DFT results

a-In–Ga–Zn–O with cation ratio In:Ga:Zn = 1:3:6, O atom (neighbours Ga at 1.81 Å (which has 4 O), Zn at 1.88 Å (4 O), Zn at 1.91 Å (4 O); 2.96 Å from the defect) at an O vacancy (charge +2; the missing O was bonded to 1 Ga and 3 Zn; nearest metals Zn at 2.0 Å, Zn at 2.5 Å, Zn at 2.7 Å, Ga at 2.8 Å and Ga at 3.1 Å) | LAK ΔSCF on r²SCAN geometries (remark: not checked against measurements; a learned potential made the glass; includes a lasting rearrangement of the glass; without the cell's charged background, about 0.2 eV higher per unit of positive charge) | O 1s core-level binding energy shift relative to the O average in the defect-free film: -0.41 eV
hydroxylated wurtzite ZnO(0001) (5.6 bridging OH/nm²), O atom (in C2H5O3Zn; bonded to O and Zn) of the adsorbed product of the step O-ZnEt* + O3 → O-Zn(OOOEt)* (earlier: ZnEt2 binds at O-H and loses Et as C2H6), coverage 0.92 × 10¹⁴ cm⁻² | r²SCAN on r²SCAN+rVV10 geometries (remark: the slab has an unscreened polarization field; the product may have lower forms) | Bader charge on O in the ground state: -0.56 e | Bader charge on O in the core-hole state, including the charge of the hole: -0.29 e | Bader electrons gained by the adsorbate upon core-hole creation (overestimates the charge transfer): 0.23
bare β-Si3N4 (0001) surface, N atom (in C2H6N; bonded to 2 C, and to Si of the surface) of the adsorbed product of the step SiMe3(NMe2) → SiMe3* + NMe2*, coverage 0.67 × 10¹⁴ cm⁻² | PBEsol ΔSCF on r²SCAN+rVV10 geometries (remark: not checked against measurements; the surface is metastable, as it has a lower form; the product may have lower forms) | ΔBE(N 1s) vs. N bonded to 2 C and 1 Si in Me3SiNMe2(g): 0.07 eV
dissociative ionization of gaseous Ru(CO)4(PF3) by electron impact to give Ru(CO)3(PF3) + CO⁺ + 2 e⁻ | r²SCAN-D4//ωB97X-D3(BJ) (remark: not checked against measurements) | thermochemical threshold at 0 K: 15.46 eV
Mg3Pd (space group P63cm), r2SCAN structure | r²SCAN + Boltzmann transport with a constant mean free path (remark: this method missed its lab check; the bands' parts of the mean Hall coefficient nearly cancel, so unequal scattering could change even its sign) | apparent carrier conc. n_Hall at 295 K (from magnitude of avg. RH): 21.7 ×10²² cm⁻³ | Hall mobility per nm of mean free path at 295 K: 0.225 cm²/(V s)
zinc blende GeSi, B–vacancy complex (B_Ge–V_Si), an ordered alloy, charge -1, spin 1, about C3v symmetry, nucleus: Si with 4 Ge at 2.40 to 2.41 Å, 6.17 Å from the atom with the most spin, mean of 3 alike | HSE06 (remark: the ground state is unsure) | local spin population from Voronoi analysis: 0.012 electrons | local s-channel spin population (PAW-sphere projection): 0.001 electrons | integrated p spin density inside the atomic PAW sphere: 0.004 electrons
calcium fluoride (CaF2) (space group Fm-3m), interstitial W, atoms exchanged with reservoirs of the pure elements | rev-vdW-DF2 with HSE06 band edges (remark: a lower state may be missing; an unsure finite-size correction; not checked against measurements) | E_form (EF at midgap): 6.50 eV | q minimizing the formation energy E_f(q) at EF = Eg/2 above the VBM: 2 e
Mg-substituted polar orthorhombic Hf0.5Zr0.5O2 with Mg on 3.12% of cation sites and 1.56% of the O sites vacant to compensate it, (111) layer biaxially strained by 0%, one Zr16Hf15MgO63 quasirandom cell, no configurational averaging | r²SCAN+rVV10 (remark: not checked against measurements) | unit-cell dimension a: 5.242 Å | lattice parameter b: 5.046 Å | cell parameter c: 5.072 Å
HZO (HfZrO4) (space group Pc), substitutional Al impurity at the Hf site, polar orthorhombic phase, Hf and Zr in alternate (001) planes, charge +1, spin 1, about C1 symmetry, nucleus: Zr with 7 O at 2.04 to 2.29 Å, 3.8 Å from the atom with the most spin | PBEsol on HSE06 geometries (remark: a lower, rearranged state exists; the isotropic part lacks core polarization) | ⁹¹Zr anisotropic hyperfine coupling constant b (A∥ = a + 2b): -0.20 MHz
TiN (space group Fm-3m), A step (close-packed, with a square microfacet) on the N-ended (111) surface, unreconstructed, one layer high, from the vicinal (113) surface with terraces 4.3 Å wide, second lowest-energy edge termination in PBEsol at midway chemical potentials, whose least coordinated atom is Ti with 3 neighbours, with 1.3 fewer N atoms per period than the crystal and its terraces would have | PBEsol | E_step(unrelaxed) − E_step(relaxed) per step period: -1683 meV | excess broken bonds over the flat terrace per repeat unit of the step edge (bond length ≤ 2.53 Å): 0.0 | period along the step edge: 2.98 Å | step height: 2.43 Å
model native oxide of Cu: Cu2O(100), bridging OH coverage 5.6 per nm², reaction O-H* + RuCpEt(CO)2 → O-RuEt(CO)2* + CpH (RuCpEt(CO)2 = dicarbonyl(cyclopentadienyl)(ethyl)ruthenium), 1.43 nm² supercell | r²SCAN+rVV10 (remark: this method missed its lab check on barriers; a higher saddle may lie on the way) | Ea from the adsorbed state: 1.31 eV | transition-state energy relative to the separated reactants: 0.47 eV
decomposition of surface-bound Si2H6 to surface-bound SiH3SiH2 and H on Ru(0001) with 11.8 coadsorbed O atoms per nm², surface cell area 1.02 nm² | harmonic transition-state theory on optB88-vdW//rev-vdW-DF2 (remark: the same calculation in rev-vdW-DF2 missed its lab check on clean surfaces' barriers; any barrier to entering the layer is left out) | log10 of the reactive sticking probability at 300 °C, assuming no blocking by the layer: -0.1
oxygen vacancy (V_O) in amorphous indium gallium zinc oxide with In:Ga:Zn = 10:1:1, avg. of 7 O sites, NN = 4 In | HSE06 (remark: a learned potential made the glass; not checked against measurements; the RPA puts such levels lower in energy; leaves out sites that trap nothing; some of its traps are shallow in r2SCAN, and may ionise in a larger cell) | transition level (+2/0) below Ec: -0.47 eV | Ec − E(+2/0), both charge states taken after any downhill hop: -0.67 eV
Mo(CO)3(ads) on Mo(321) | RPBE//rev-vdW-DF2 (remark: the same calculation in rev-vdW-DF2 missed its lab check) | formation energy (reference phases: Mo(s), CH4(g), H2O(g), H2(g)): 3.76 eV
the gas-phase dissociation Mn(MeCp)(CO)2 → Mn(CO)2 + MeCp | r²SCAN-D4//ωB97X-D3(BJ) (remark: not checked against measurements; a ground state's spin is unsure) | bond strength (BDE, 0 K): 3.47 eV
polar orthorhombic (Pca21) HfO2 with Yb on 18.8% of the cation sites and compensating vacancies on 4.69% of the O sites, stress-free, one quasi-random Hf26Yb6O61 cell | r²SCAN+rVV10 (remark: the polar phase is strongly distorted; a more distorted form of the stress-free polar phase is lower) | mass density: 10.235 g/cm³ | effective IR-active phonon frequency: 269 cm^-1
solution-phase reaction H2O2 + Ge(OH)(SiH3)3 → H2O + Ge(OH)(SiH3)2(OSiH3) (solvent: water), in pure water, 1 M undissociated molecules, continuum solvation only | DLPNO-CCSD(T)/CBS//B3LYP-D4 plus ωB97M-V/SMD solvation (remark: checked against only a few measurements) | G(products) − G(reactants) at 25 °C: -446.9 kJ/mol
a free-standing (001) film of 6 cation layers cut from polar orthorhombic (Pca21) ZrO2, polar axis c, with 1 H2O taken up on each face and 1 × (H⁺ taken off on the positive face and H⁺ added on the negative face) per 27 Å² cell | one-shot HSE06 on r²SCAN+rVV10 orbitals and geometries (remark: not checked against measurements; sensitive to the arrangement of H; the k-mesh can miss a band edge) | ionization energy (IE) of the surface toward which the polarization points: 7.59 eV | ionization potential (IP) of the negative polar face: 6.61 eV | depth of the conduction band minimum below the vacuum level of the positive polar face: 2.32 eV | Eea (negatively polarised face): 1.35 eV | theoretical energy gap (counting any surface states): 5.26 eV
m-hafnia, C–N complex (C_O–N_O), lowest-energy configuration for each charge state | DD-r²SCAN (remark: the supercell may bias an open shell's anisotropy; not checked against measurements) | sensitivity of the defect formation energy to biaxial tensile strain in the (001) plane, charge state +2, electron chemical potential at the VBM: -50 meV/% | strain coefficient of the formation energy for uniaxial stress along [100], tension positive, charge state q = +2, EF = VBM: 5 meV/%
Al vacancy on Al/Mo-terminated A15 Mo3Al(100), bulk-terminated, minimum-surface-energy termination | r²SCAN (remark: not checked against measurements; may include the magnetism of the slab's underside; uses lower magnetic states in which it wasn't relaxed; this ideal face wouldn't be stable in equilibrium) | E_f,eff (300 °C, stoichiometric bulk reference): 2.33 eV
the gas-phase ion-pair formation e⁻ + AcOEt → CH3CH2OCO⁺ + CH3⁻ + e⁻, parent molecule: ethyl acetate | r²SCAN-D4//ωB97X-D3(BJ) (remark: not checked against measurements) | thermochemical threshold at 0 K: 10.88 eV
gas-phase dissociative electron attachment e⁻ + ZrCl2(NEtMe) → ZrCl(NEtMe) + Cl⁻ | B2GP-PLYP-D3(BJ)//ωB97X-D3(BJ) (remark: not checked against measurements; a ground state's spin is unsure) | thermochemical threshold at 0 K: 1.95 eV
disilicon dinitride oxide (Si2N2O) (space group Cmc21), O–vacancy complex (O_N–V_Si), lowest-energy configuration for each charge state | r²SCAN (remark: not checked against measurements) | minimum principal component of the elastic dipole tensor, charge state -1, Fermi level at the valence band maximum (positive for expansion): -27.6 eV | intermediate principal value of the elastic dipole tensor (positive = expansive) for charge state -1, Fermi level at the VBM: 1.8 eV | P_max(q = -1, EF = E_VBM), largest eigenvalue of the elastic dipole tensor (positive = expansion): 4.3 eV
a-In–Ga–Zn–O with cation ratio In:Ga:Zn = 1:1:2, Ga atom (neighbours O at 1.87, 1.95, 1.95 and 1.98 Å; H at 1.72 Å; nearest metal Zn at 2.90 Å; 1.72 Å from the defect) at interstitial H (charge -1; as H on metal; nearest metals Ga at 1.7 Å, In at 1.9 Å, Zn at 2.7 Å, In at 3.1 Å and Zn at 3.2 Å) | HSE06 ΔSCF on r²SCAN geometries (remark: not checked against measurements; a learned potential made the glass; usually not the lowest form at this charge; without the cell's charged background, about 0.2 eV higher per unit of positive charge) | Ga 2p core-level binding energy shift relative to the Ga average in the defect-free film: 0.00 eV